Simulation summary

Zn impurity in C1 Ta1 (Fm-3m, #225) (rich conditions defined by equilibrium with the elemental solids or by vacancy formation energies falling to zero, other intermetallic or compound phases disregarded) was studied in r2SCAN (remark: this method missed its lab check), where its equilibrium activation energy of diffusion by C vacancies, from its most stable site (Ta-rich) equals 4.09 eV and its equilibrium activation energy of diffusion by C vacancies, from its most stable site (C-rich) equals 5.98 eV.